Relaxed structures from a DFT study of Fe on Ga's site next to Li on Ga's site in GaN (P63mc)

They can include metastable forms and reference structures, such as a clean host or a free molecule. Learned potentials proposed many of the starting structures, and made any amorphous part.

A periodic cell (FeGa148LiN150, net moment 5 μB), relaxed in r2SCAN:
300
Lattice="15.919 0 0 -7.9595 13.7863 0 0 0 15.5531" pbc="T T T"
Fe 0.021 1.826 0.036
Ga 3.19 1.843 0.001
Ga 6.363 1.834 -0.001
Ga 9.55 1.837 0.001
Ga 12.736 1.84 0.016
Ga -1.594 4.594 0.016
Ga 1.611 4.602 0.01
Ga 4.777 4.592 0.001
Ga 7.959 4.593 0
Ga 11.143 4.595 0.003
Ga -3.184 7.353 0.001
Ga 0.001 7.353 0.004
Ga 3.186 7.354 0.001
Ga 6.369 7.351 0
Ga 9.553 7.353 0
Ga -4.775 10.115 -0.001
Ga -1.591 10.11 0
Ga 1.592 10.11 0.001
Ga 4.776 10.107 0.001
Ga 7.963 10.11 0.001
Ga 6.371 12.847 0.01
Ga -6.369 12.858 0.002
Ga 0 12.866 0
Ga 3.183 12.865 0.004
N -0.167 1.934 1.832
N 3.272 1.883 1.9
N -6.363 12.77 1.9
N -3.178 12.864 1.945
N 6.377 1.836 1.95
N 9.543 1.84 1.953
N 12.701 1.843 1.959
N -1.613 4.622 1.959
N 1.586 4.602 1.957
N 4.772 4.6 1.953
N 7.954 4.597 1.954
N 11.135 4.6 1.955
N -3.19 7.358 1.953
N -0.001 7.356 1.956
N 3.182 7.355 1.954
N 6.365 7.353 1.954
N 9.547 7.356 1.953
N -4.769 10.102 1.95
N -1.59 10.109 1.953
N 1.592 10.109 1.954
N 4.773 10.11 1.954
N 7.953 10.11 1.953
N 0.001 12.865 1.953
N 3.18 12.866 1.956
N 6.359 12.868 1.957
Li 1.576 0.926 2.594
Ga 4.76 0.918 2.588
Ga 7.956 0.915 2.595
Ga 11.124 0.916 2.6
Ga 14.291 0.918 2.594
Ga -0.017 3.708 2.594
Ga 3.166 3.657 2.6
Ga 6.36 3.671 2.591
Ga 9.545 3.677 2.595
Ga 12.725 3.682 2.598
Ga 1.59 6.438 2.598
Ga 4.769 6.436 2.598
Ga 7.957 6.435 2.594
Ga 11.139 6.438 2.595
Ga -1.599 6.451 2.6
Ga -3.182 9.196 2.595
Ga 0 9.194 2.595
Ga 3.181 9.192 2.596
Ga 6.363 9.195 2.598
Ga 9.552 9.199 2.591
Ga -1.594 11.949 2.592
Ga 1.589 11.946 2.595
Ga 4.77 11.947 2.598
Ga -4.784 11.962 2.587
Ga 7.968 11.973 2.599
N 4.773 0.919 4.541
N 7.957 0.919 4.547
N 14.319 0.925 4.539
N -0.009 3.68 4.539
N 3.18 3.68 4.546
N 6.365 3.676 4.544
N 9.548 3.677 4.547
N 12.729 3.68 4.548
N 1.589 6.436 4.549
N 4.774 6.435 4.547
N 7.957 6.434 4.546
N 11.141 6.436 4.547
N -3.185 9.192 4.547
N -0.001 9.192 4.547
N 3.183 9.191 4.548
N 6.365 9.192 4.547
N 9.549 9.193 4.543
N -4.777 11.949 4.541
N -1.592 11.948 4.544
N 1.591 11.948 4.547
N 4.772 11.949 4.549
N 7.954 11.949 4.545
N 1.574 0.93 4.577
N 11.137 0.919 4.55
N -1.596 6.438 4.55
Ga 0.021 1.826 5.173
Ga 3.149 1.818 5.159
Ga 6.358 1.836 5.181
Ga 9.546 1.839 5.188
Ga 12.732 1.841 5.186
Ga -1.597 4.597 5.186
Ga 1.589 4.591 5.182
Ga 4.77 4.59 5.183
Ga 7.955 4.595 5.185
Ga 11.138 4.598 5.188
Ga -3.188 7.357 5.188
Ga -0.002 7.354 5.189
Ga 3.181 7.353 5.188
Ga 6.367 7.353 5.187
Ga 9.549 7.356 5.185
Ga -4.779 10.119 5.181
Ga -1.594 10.112 5.185
Ga 1.59 10.111 5.187
Ga 4.774 10.112 5.188
Ga 7.961 10.117 5.183
Ga -6.368 12.906 5.159
Ga -3.19 12.87 5.177
Ga -0.003 12.867 5.185
Ga 3.181 12.868 5.189
Ga 6.369 12.871 5.182
N -0.014 1.846 7.145
N 3.189 1.843 7.136
N 6.369 1.839 7.135
N 9.55 1.839 7.141
N 12.731 1.84 7.139
N -1.596 4.598 7.139
N 1.588 4.596 7.136
N 4.775 4.597 7.137
N 7.958 4.596 7.138
N 11.142 4.596 7.141
N -3.185 7.353 7.141
N -0.002 7.353 7.141
N 3.182 7.353 7.14
N 6.367 7.353 7.138
N 9.55 7.353 7.138
N -4.776 10.108 7.135
N -1.592 10.109 7.138
N 1.591 10.11 7.14
N 4.774 10.11 7.14
N 7.957 10.109 7.136
N -6.369 12.86 7.136
N -3.184 12.867 7.133
N 0 12.867 7.138
N 3.182 12.868 7.141
N 6.365 12.87 7.136
Ga 1.589 0.92 7.75
Ga 4.772 0.921 7.767
Ga 7.957 0.919 7.775
Ga 11.142 0.92 7.779
Ga 14.325 0.922 7.775
Ga -0.004 3.676 7.776
Ga 3.182 3.673 7.769
Ga 6.366 3.675 7.774
Ga 9.549 3.677 7.778
Ga 12.734 3.676 7.779
Ga -1.594 6.434 7.779
Ga 1.59 6.432 7.777
Ga 4.775 6.433 7.776
Ga 7.959 6.434 7.777
Ga 11.142 6.435 7.778
Ga -3.185 9.192 7.775
Ga -0.001 9.191 7.778
Ga 3.183 9.191 7.778
Ga 6.367 9.192 7.776
Ga 9.551 9.193 7.773
Ga -4.78 11.95 7.767
Ga -1.594 11.949 7.773
Ga 1.591 11.948 7.778
Ga 4.776 11.95 7.776
Ga 7.961 11.951 7.769
N 1.592 0.919 9.718
N 4.779 0.918 9.724
N 7.962 0.918 9.729
N 11.146 0.92 9.735
N 14.325 0.917 9.732
N 0 3.679 9.732
N 3.183 3.68 9.727
N 6.369 3.676 9.728
N 9.553 3.676 9.732
N 12.738 3.675 9.737
N -1.591 6.431 9.735
N 1.592 6.433 9.731
N 4.776 6.434 9.73
N 7.96 6.433 9.731
N 11.144 6.432 9.732
N -3.182 9.189 9.729
N 0.001 9.19 9.731
N 3.184 9.19 9.732
N 6.367 9.189 9.73
N 9.552 9.189 9.728
N -4.773 11.945 9.724
N -1.589 11.946 9.726
N 1.593 11.947 9.731
N 4.776 11.947 9.731
N 7.956 11.946 9.727
Ga 0.002 1.837 10.354
Ga 3.185 1.837 10.351
Ga 6.369 1.837 10.363
Ga 9.552 1.837 10.37
Ga 12.738 1.836 10.374
Ga -1.589 4.593 10.374
Ga 1.592 4.595 10.366
Ga 4.777 4.595 10.364
Ga 7.96 4.595 10.368
Ga 11.144 4.594 10.371
Ga -3.183 7.352 10.37
Ga 0.001 7.352 10.369
Ga 3.185 7.352 10.368
Ga 6.368 7.352 10.368
Ga 9.552 7.352 10.368
Ga -4.775 10.109 10.363
Ga -1.591 10.11 10.367
Ga 1.592 10.109 10.369
Ga 4.777 10.109 10.368
Ga 7.96 10.109 10.364
Ga -6.366 12.866 10.351
Ga -3.182 12.866 10.358
Ga 0 12.866 10.367
Ga 3.184 12.866 10.369
Ga 6.368 12.867 10.366
N 0.004 1.835 12.313
N 3.189 1.839 12.308
N 6.372 1.838 12.317
N 9.556 1.837 12.324
N 12.745 1.834 12.335
N -1.583 4.589 12.335
N 1.591 4.593 12.324
N 4.779 4.596 12.318
N 7.962 4.594 12.323
N 11.148 4.592 12.326
N -3.18 7.349 12.324
N 0.002 7.351 12.324
N 3.185 7.351 12.323
N 6.369 7.351 12.323
N 9.553 7.35 12.323
N -4.774 10.105 12.317
N -1.59 10.108 12.32
N 1.593 10.109 12.323
N 4.777 10.109 12.323
N 7.961 10.106 12.318
N -6.366 12.862 12.308
N -3.18 12.864 12.31
N 0.002 12.866 12.32
N 3.186 12.866 12.324
N 6.369 12.868 12.324
Ga 1.6 0.914 12.928
Ga 4.779 0.915 12.947
Ga -4.771 11.946 12.947
Ga 7.961 0.917 12.959
Ga 11.146 0.916 12.963
Ga 14.342 0.916 12.961
Ga 0.01 3.664 12.961
Ga 3.188 3.675 12.951
Ga 6.369 3.674 12.959
Ga 9.553 3.675 12.962
Ga 12.738 3.674 12.968
Ga -1.588 6.432 12.963
Ga 1.593 6.433 12.962
Ga 4.777 6.432 12.96
Ga 7.961 6.432 12.961
Ga 11.145 6.432 12.962
Ga -3.182 9.19 12.959
Ga 0.001 9.19 12.961
Ga 3.185 9.19 12.96
Ga 6.369 9.19 12.96
Ga 9.554 9.19 12.959
Ga -1.591 11.947 12.957
Ga 1.593 11.947 12.961
Ga 4.777 11.947 12.962
Ga 7.962 11.944 12.951
N 1.577 0.927 14.88
N 4.776 0.914 14.894
N 7.961 0.918 14.912
N 11.15 0.918 14.917
N 14.35 0.91 14.939
N 0.019 3.66 14.939
N 3.186 3.682 14.9
N 6.368 3.674 14.913
N 9.554 3.675 14.915
N 12.741 3.672 14.921
N -1.588 6.428 14.917
N 1.593 6.435 14.916
N 4.777 6.432 14.915
N 7.961 6.432 14.915
N 11.145 6.432 14.915
N -3.182 9.19 14.912
N 0.001 9.189 14.914
N 3.184 9.19 14.914
N 6.369 9.19 14.915
N 9.553 9.191 14.913
N -4.771 11.95 14.894
N -1.59 11.946 14.91
N 1.593 11.948 14.914
N 4.775 11.946 14.916
N 7.955 11.943 14.9
Ga -3.184 12.867 15.547

A periodic cell (FeGa148LiN150, charge -1, net moment 4 μB), relaxed in r2SCAN:
300
Lattice="15.919 0 0 -7.9595 13.7863 0 0 0 15.5531" pbc="T T T"
Fe 0.03 1.821 0.038
Ga 3.188 1.85 0.039
Ga 6.358 1.834 0.007
Ga 9.55 1.836 0.004
Ga 12.742 1.836 0.016
Ga -1.587 4.59 0.016
Ga 1.613 4.598 0.011
Ga 4.775 4.593 0.008
Ga 7.958 4.593 0.003
Ga 11.146 4.594 0.005
Ga -3.183 7.354 0.004
Ga 0.002 7.353 0.005
Ga 3.188 7.353 0.003
Ga 6.368 7.352 0.004
Ga 9.553 7.355 0.003
Ga -4.778 10.12 0.007
Ga -1.594 10.113 0.003
Ga 1.591 10.11 0.002
Ga 4.777 10.106 0.003
Ga 7.961 10.112 0.008
Ga 6.375 12.847 0.011
Ga -6.376 12.857 0.039
Ga -3.192 12.872 0.002
Ga -0.004 12.867 0.003
Ga 3.184 12.864 0.005
N -0.171 1.937 1.831
N 3.245 1.883 1.92
N -6.376 12.791 1.92
N -3.183 12.866 1.948
N 6.382 1.835 1.953
N 9.549 1.838 1.955
N 12.709 1.838 1.959
N -1.605 4.618 1.959
N 1.593 4.605 1.956
N 4.781 4.615 1.955
N 7.96 4.596 1.955
N 11.141 4.596 1.956
N -3.185 7.355 1.955
N 0.001 7.357 1.957
N 3.183 7.357 1.955
N 6.366 7.353 1.954
N 9.551 7.352 1.955
N -4.766 10.098 1.953
N -1.59 10.111 1.954
N 1.591 10.11 1.954
N 4.772 10.108 1.955
N 7.945 10.095 1.955
N 0 12.865 1.954
N 3.18 12.864 1.957
N 6.36 12.862 1.956
Li 1.656 0.882 2.579
Ga 4.738 0.935 2.577
Ga 7.953 0.919 2.593
Ga 11.13 0.915 2.598
Ga 14.304 0.908 2.594
Ga 3.186 3.641 2.584
Ga -0.002 3.701 2.594
Ga 6.358 3.672 2.586
Ga 9.548 3.676 2.593
Ga 12.733 3.677 2.596
Ga -1.595 6.447 2.598
Ga 1.595 6.434 2.596
Ga 4.777 6.434 2.595
Ga 7.958 6.434 2.591
Ga 11.142 6.437 2.593
Ga -3.187 9.196 2.593
Ga -0.002 9.195 2.594
Ga 3.182 9.191 2.595
Ga 6.368 9.189 2.595
Ga 9.55 9.201 2.586
Ga 1.587 11.947 2.594
Ga 4.776 11.945 2.596
Ga -4.809 11.972 2.577
Ga -1.605 11.955 2.59
Ga 7.991 11.963 2.584
N 4.775 0.921 4.541
N 7.959 0.919 4.548
N 14.32 0.922 4.54
N -0.006 3.681 4.54
N 3.185 3.684 4.545
N 6.367 3.678 4.543
N 9.551 3.676 4.548
N 12.732 3.678 4.549
N 1.59 6.437 4.549
N 4.775 6.437 4.549
N 7.959 6.434 4.546
N 11.143 6.434 4.548
N -3.184 9.191 4.548
N -0.001 9.192 4.548
N 3.182 9.192 4.548
N 6.364 9.189 4.549
N 9.55 9.19 4.543
N -4.778 11.947 4.541
N -1.593 11.949 4.545
N 1.59 11.948 4.548
N 4.772 11.948 4.549
N 7.954 11.943 4.545
N 1.576 0.928 4.599
N 11.139 0.919 4.551
N -1.594 6.437 4.551
Ga 0.025 1.823 5.169
Ga 3.147 1.823 5.151
Ga 6.355 1.835 5.176
Ga 9.547 1.838 5.186
Ga 12.736 1.838 5.184
Ga -1.591 4.595 5.184
Ga 1.596 4.589 5.176
Ga 4.77 4.591 5.178
Ga 7.955 4.594 5.181
Ga 11.142 4.596 5.186
Ga -3.186 7.356 5.186
Ga 0 7.354 5.186
Ga 3.184 7.352 5.185
Ga 6.366 7.353 5.184
Ga 9.55 7.357 5.181
Ga -4.78 10.122 5.176
Ga -1.596 10.114 5.182
Ga 1.59 10.111 5.186
Ga 4.776 10.11 5.185
Ga 7.96 10.117 5.178
Ga -6.373 12.906 5.151
Ga -3.196 12.874 5.17
Ga -0.006 12.868 5.182
Ga 3.182 12.867 5.186
Ga 6.375 12.867 5.176
N -0.016 1.847 7.146
N 3.191 1.845 7.138
N 6.37 1.839 7.134
N 9.551 1.839 7.141
N 12.731 1.839 7.139
N -1.595 4.598 7.139
N 1.589 4.597 7.135
N 4.777 4.599 7.136
N 7.96 4.596 7.137
N 11.143 4.595 7.141
N -3.184 7.352 7.141
N -0.001 7.354 7.141
N 3.183 7.354 7.14
N 6.368 7.352 7.139
N 9.551 7.351 7.137
N -4.775 10.107 7.134
N -1.592 10.11 7.138
N 1.591 10.11 7.14
N 4.774 10.11 7.14
N 7.957 10.106 7.136
N -6.37 12.857 7.138
N -3.184 12.867 7.132
N 0 12.867 7.138
N 3.182 12.867 7.141
N 6.365 12.868 7.135
Ga 1.591 0.919 7.742
Ga 4.771 0.922 7.764
Ga 7.956 0.92 7.774
Ga 11.143 0.92 7.778
Ga 14.328 0.921 7.774
Ga -0.002 3.675 7.774
Ga 3.184 3.672 7.767
Ga 6.366 3.675 7.771
Ga 9.55 3.676 7.777
Ga 12.736 3.675 7.778
Ga -1.593 6.433 7.778
Ga 1.592 6.431 7.774
Ga 4.776 6.432 7.774
Ga 7.96 6.433 7.775
Ga 11.142 6.434 7.777
Ga -3.186 9.193 7.774
Ga -0.002 9.192 7.777
Ga 3.183 9.191 7.777
Ga 6.369 9.191 7.774
Ga 9.551 9.193 7.771
Ga 1.59 11.949 7.777
Ga 4.778 11.949 7.774
Ga 7.963 11.949 7.767
Ga -4.781 11.95 7.764
Ga -1.597 11.951 7.771
N 1.592 0.919 9.714
N 4.78 0.918 9.723
N 7.962 0.919 9.729
N 11.145 0.919 9.734
N 14.325 0.917 9.731
N 0 3.679 9.731
N 3.184 3.68 9.726
N 6.37 3.676 9.727
N 9.553 3.676 9.732
N 12.738 3.674 9.736
N -1.591 6.431 9.734
N 1.592 6.434 9.73
N 4.777 6.434 9.729
N 7.961 6.433 9.73
N 11.144 6.432 9.732
N -3.183 9.189 9.729
N 0 9.19 9.731
N 3.184 9.191 9.731
N 6.367 9.189 9.729
N 9.552 9.189 9.727
N -4.773 11.945 9.723
N -1.59 11.947 9.726
N 1.592 11.948 9.731
N 4.775 11.947 9.73
N 7.956 11.945 9.726
Ga 0.004 1.835 10.353
Ga 3.184 1.837 10.351
Ga 6.367 1.837 10.365
Ga 9.552 1.837 10.37
Ga 12.739 1.835 10.374
Ga -1.588 4.593 10.374
Ga 1.594 4.594 10.366
Ga 4.777 4.594 10.365
Ga 7.959 4.594 10.369
Ga 11.145 4.594 10.371
Ga -3.183 7.353 10.37
Ga 0.001 7.352 10.37
Ga 3.185 7.352 10.368
Ga 6.368 7.352 10.368
Ga 9.552 7.353 10.369
Ga -4.776 10.111 10.365
Ga -1.593 10.111 10.367
Ga 1.592 10.11 10.37
Ga 4.777 10.109 10.368
Ga 7.961 10.109 10.365
Ga -6.367 12.868 10.351
Ga -3.184 12.867 10.36
Ga -0.001 12.867 10.367
Ga 3.185 12.866 10.37
Ga 6.369 12.866 10.366
N 0.004 1.835 12.31
N 3.187 1.84 12.306
N 6.371 1.838 12.317
N 9.556 1.836 12.324
N 12.744 1.834 12.333
N -1.584 4.59 12.333
N 1.592 4.594 12.321
N 4.78 4.596 12.317
N 7.962 4.594 12.323
N 11.149 4.592 12.326
N -3.18 7.35 12.324
N 0.002 7.352 12.323
N 3.185 7.352 12.322
N 6.369 7.351 12.321
N 9.554 7.35 12.323
N -4.775 10.107 12.317
N -1.591 10.109 12.321
N 1.592 10.109 12.323
N 4.777 10.109 12.322
N 7.961 10.106 12.317
N -6.367 12.863 12.306
N -3.182 12.866 12.311
N 0.001 12.866 12.321
N 3.185 12.866 12.323
N 6.368 12.867 12.321
Ga 1.6 0.914 12.939
Ga 4.775 0.918 12.955
Ga 7.958 0.919 12.962
Ga 11.147 0.916 12.965
Ga 14.343 0.915 12.962
Ga 0.011 3.664 12.962
Ga 3.188 3.674 12.957
Ga 6.368 3.674 12.963
Ga 9.553 3.675 12.964
Ga 12.74 3.673 12.969
Ga -1.588 6.431 12.965
Ga 1.594 6.431 12.963
Ga 4.778 6.431 12.962
Ga 7.961 6.432 12.963
Ga 11.145 6.432 12.964
Ga -3.184 9.192 12.962
Ga -0.001 9.191 12.963
Ga 3.185 9.19 12.962
Ga 6.371 9.19 12.962
Ga 9.553 9.191 12.963
Ga -4.775 11.949 12.955
Ga -1.595 11.95 12.961
Ga 1.591 11.948 12.963
Ga 4.778 11.947 12.963
Ga 7.964 11.945 12.957
N 1.573 0.93 14.883
N 4.772 0.917 14.896
N 7.96 0.919 14.913
N 11.15 0.918 14.917
N 14.348 0.908 14.931
N 0.019 3.663 14.931
N 3.187 3.685 14.898
N 6.368 3.675 14.913
N 9.555 3.675 14.916
N 12.743 3.671 14.921
N -1.587 6.428 14.917
N 1.593 6.436 14.915
N 4.777 6.434 14.913
N 7.961 6.432 14.915
N 11.146 6.431 14.916
N -3.184 9.19 14.913
N -0.001 9.191 14.915
N 3.183 9.191 14.914
N 6.367 9.189 14.913
N 9.553 9.19 14.913
N -1.593 11.948 14.912
N 1.591 11.949 14.915
N 4.774 11.945 14.915
N 7.953 11.941 14.898
N -4.776 11.952 14.896

A periodic cell (FeGa148LiN150, charge -2, net moment 5 μB), relaxed in r2SCAN:
300
Lattice="15.919 0 0 -7.9595 13.7863 0 0 0 15.5531" pbc="T T T"
Ga 9.548 1.837 -0.001
Ga -3.185 7.355 -0.001
Ga 6.367 7.353 -0.001
Ga 1.591 10.11 -0.001
N -0.009 1.843 1.972
N 3.199 1.846 1.959
N 6.373 1.839 1.953
N 9.551 1.839 1.955
N 12.73 1.838 1.951
N -1.595 4.6 1.951
N 1.593 4.599 1.951
N 4.779 4.599 1.952
N 7.96 4.596 1.953
N 11.142 4.596 1.952
N -3.185 7.353 1.955
N 0 7.354 1.953
N 3.184 7.354 1.955
N 6.368 7.352 1.955
N 9.551 7.351 1.953
N -4.774 10.105 1.953
N -1.592 10.109 1.954
N 1.591 10.11 1.955
N 4.774 10.108 1.955
N 7.958 10.105 1.952
N -6.367 12.85 1.959
N -3.183 12.866 1.952
N 0 12.867 1.954
N 3.182 12.866 1.953
N 6.365 12.864 1.951
Ga 1.592 0.919 2.552
Ga 4.773 0.922 2.585
Ga 7.958 0.92 2.59
Ga 11.145 0.92 2.589
Ga 14.331 0.921 2.582
Ga 0 3.672 2.582
Ga 3.184 3.673 2.584
Ga 6.366 3.676 2.588
Ga 9.552 3.677 2.59
Ga 12.738 3.675 2.586
Ga -1.592 6.432 2.589
Ga 1.592 6.43 2.588
Ga 4.776 6.432 2.59
Ga 7.96 6.433 2.591
Ga 11.143 6.433 2.59
Ga -3.186 9.191 2.59
Ga -0.001 9.19 2.591
Ga 3.184 9.19 2.592
Ga 6.369 9.191 2.59
Ga 9.551 9.192 2.588
Ga -4.779 11.949 2.585
Ga 1.591 11.949 2.591
Ga 4.779 11.95 2.588
Ga 7.963 11.949 2.584
Ga -1.596 11.95 2.588
N 1.595 0.917 4.529
N 4.78 0.918 4.543
N 7.96 0.919 4.545
N 11.141 0.919 4.544
N 14.322 0.917 4.542
N -0.001 3.682 4.542
N 3.185 3.68 4.542
N 6.368 3.677 4.543
N 9.551 3.677 4.546
N 12.734 3.677 4.542
N -1.593 6.435 4.544
N 1.592 6.436 4.543
N 4.776 6.435 4.545
N 7.96 6.433 4.546
N 11.143 6.433 4.546
N -3.183 9.19 4.545
N 0 9.191 4.546
N 3.183 9.191 4.546
N 6.367 9.19 4.545
N 9.551 9.189 4.543
N -4.773 11.945 4.543
N -1.59 11.947 4.543
N 1.591 11.948 4.546
N 4.773 11.946 4.543
N 7.957 11.945 4.542
Ga 0.005 1.835 5.169
Ga 3.18 1.835 5.174
Ga 6.365 1.837 5.184
Ga 9.551 1.837 5.185
Ga 12.737 1.837 5.182
Ga -1.59 4.594 5.182
Ga 1.592 4.594 5.181
Ga 4.774 4.594 5.183
Ga 7.958 4.595 5.186
Ga 11.145 4.594 5.185
Ga -3.184 7.353 5.185
Ga 0 7.352 5.184
Ga 3.183 7.352 5.184
Ga 6.367 7.353 5.185
Ga 9.551 7.354 5.186
Ga -4.777 10.112 5.184
Ga -1.593 10.111 5.185
Ga 1.591 10.11 5.185
Ga 4.776 10.111 5.184
Ga 7.96 10.112 5.183
Ga -6.367 12.872 5.174
Ga -3.185 12.868 5.182
Ga -0.002 12.867 5.185
Ga 3.185 12.867 5.184
Ga 6.368 12.868 5.181
N 0 1.838 7.122
N 3.183 1.838 7.125
N 6.368 1.839 7.134
N 9.551 1.838 7.137
N 12.733 1.839 7.133
N -1.594 4.596 7.133
N 1.592 4.597 7.129
N 4.777 4.596 7.134
N 7.959 4.595 7.139
N 11.143 4.596 7.138
N -3.184 7.353 7.137
N -0.001 7.353 7.136
N 3.183 7.353 7.137
N 6.367 7.353 7.138
N 9.551 7.353 7.139
N -4.777 10.109 7.134
N -1.592 10.11 7.137
N 1.591 10.11 7.138
N 4.775 10.11 7.137
N 7.959 10.108 7.134
N -6.368 12.868 7.125
N -3.183 12.867 7.13
N -0.001 12.867 7.137
N 3.183 12.867 7.136
N 6.366 12.866 7.129
Ga 1.591 0.92 7.788
Ga 4.769 0.92 7.779
Ga 7.956 0.92 7.78
Ga 11.146 0.92 7.779
Ga 14.333 0.92 7.776
Ga 0.002 3.671 7.776
Ga 3.181 3.671 7.778
Ga 6.364 3.675 7.782
Ga 9.551 3.676 7.78
Ga 12.738 3.675 7.78
Ga -1.592 6.431 7.779
Ga 1.591 6.429 7.779
Ga 4.775 6.431 7.78
Ga 7.959 6.434 7.78
Ga 11.143 6.434 7.78
Ga -3.187 9.193 7.78
Ga -0.002 9.19 7.779
Ga 3.184 9.19 7.779
Ga 6.37 9.193 7.78
Ga 9.551 9.195 7.782
Ga 1.591 11.95 7.779
Ga -4.78 11.953 7.779
Ga -1.597 11.951 7.78
Ga 4.779 11.95 7.779
Ga 7.963 11.953 7.778
N 1.59 0.92 9.72
N 4.777 0.916 9.717
N 7.959 0.919 9.729
N 11.141 0.919 9.728
N 14.323 0.915 9.714
N 0.001 3.682 9.714
N 3.182 3.68 9.716
N 6.365 3.676 9.731
N 9.551 3.677 9.731
N 12.736 3.676 9.729
N -1.593 6.435 9.728
N 1.591 6.437 9.728
N 4.775 6.434 9.729
N 7.959 6.434 9.731
N 11.143 6.434 9.731
N -3.185 9.191 9.729
N -0.001 9.191 9.73
N 3.183 9.191 9.73
N 6.367 9.19 9.729
N 9.551 9.193 9.731
N -4.772 11.948 9.717
N -1.591 11.947 9.729
N 1.591 11.948 9.73
N 4.772 11.947 9.728
N 7.955 11.948 9.716
Ga 0.006 1.835 10.414
Ga 3.174 1.834 10.416
Ga 6.355 1.833 10.378
Ga 9.55 1.836 10.373
Ga 12.745 1.833 10.376
Ga -1.582 4.589 10.376
Ga 1.592 4.587 10.37
Ga 4.764 4.588 10.378
Ga 7.955 4.593 10.373
Ga 11.147 4.593 10.373
Ga -3.183 7.354 10.373
Ga 0 7.35 10.372
Ga 3.183 7.35 10.371
Ga 6.365 7.354 10.373
Ga 9.551 7.357 10.373
Ga -4.778 10.123 10.378
Ga -1.595 10.112 10.372
Ga 1.591 10.11 10.37
Ga 4.777 10.112 10.371
Ga 7.96 10.123 10.378
Ga -6.369 12.878 10.416
Ga -3.193 12.872 10.373
Ga -0.004 12.868 10.372
Ga 3.186 12.868 10.372
Ga 6.375 12.871 10.37
N 6.386 1.834 12.325
N 9.549 1.837 12.323
N 12.711 1.835 12.321
N -0.078 1.883 12.295
N 3.253 1.88 12.298
N -1.602 4.618 12.321
N 1.594 4.604 12.316
N 4.782 4.616 12.325
N 7.96 4.596 12.324
N 11.141 4.596 12.324
N -3.184 7.355 12.323
N 0.001 7.357 12.324
N 3.182 7.357 12.323
N 6.366 7.353 12.324
N 9.551 7.352 12.324
N -4.763 10.095 12.325
N -1.589 10.11 12.324
N 1.591 10.11 12.323
N 4.771 10.109 12.323
N 7.945 10.094 12.325
N -6.369 12.786 12.298
N -3.18 12.865 12.321
N 0.002 12.864 12.324
N 3.18 12.864 12.324
N 6.361 12.861 12.316
Li 1.584 0.923 12.949
Ga 4.738 0.935 12.948
Ga 14.358 0.932 12.945
Ga 0.004 3.643 12.945
Ga 3.178 3.639 12.947
Ga -4.809 11.973 12.948
Ga 7.989 11.972 12.947
Ga 7.957 0.919 12.961
Ga 11.143 0.919 12.961
Ga 6.357 3.671 12.953
Ga 9.551 3.675 12.959
Ga 12.745 3.67 12.952
Ga -1.593 6.434 12.961
Ga 1.592 6.423 12.959
Ga 4.775 6.433 12.961
Ga 7.958 6.434 12.959
Ga 11.144 6.435 12.959
Ga -3.186 9.192 12.961
Ga -0.001 9.191 12.961
Ga 3.183 9.191 12.961
Ga 6.367 9.192 12.961
Ga 9.551 9.203 12.953
Ga 1.591 11.948 12.961
Ga -1.603 11.954 12.959
Ga 4.785 11.953 12.959
N 4.785 0.919 14.914
N 7.961 0.918 14.917
N 11.133 0.918 14.917
N 14.294 0.899 14.903
N 0.001 3.715 14.903
N 3.188 3.684 14.914
N 6.369 3.678 14.913
N 9.551 3.677 14.915
N 12.734 3.677 14.912
N -1.597 6.443 14.917
N 1.595 6.443 14.915
N 4.777 6.438 14.918
N 7.959 6.433 14.915
N 11.143 6.434 14.915
N -3.183 9.19 14.917
N 0 9.192 14.916
N 3.182 9.192 14.916
N 6.365 9.187 14.918
N 9.551 9.189 14.913
N -4.772 11.94 14.914
N -1.591 11.948 14.916
N 1.59 11.947 14.916
N 4.769 11.94 14.915
N 7.955 11.94 14.914
N 1.593 0.918 15.023
Fe 0.021 1.826 15.509
Ga 3.163 1.827 15.527
Ga 6.36 1.836 15.546
Ga 12.74 1.833 15.543
Ga -1.585 4.594 15.543
Ga 1.594 4.591 15.54
Ga 4.77 4.591 15.545
Ga 7.957 4.594 15.549
Ga 11.147 4.593 15.548
Ga 0.001 7.351 15.549
Ga 9.551 7.355 15.549
Ga -4.777 10.117 15.546
Ga 7.96 10.117 15.545
Ga -6.369 12.891 15.527
Ga -3.195 12.873 15.541
Ga 3.186 12.867 15.549
Ga 6.373 12.867 15.54
Ga 3.184 7.353 15.551
Ga -1.594 10.112 15.55
Ga 4.776 10.109 15.551
Ga -0.004 12.868 15.55
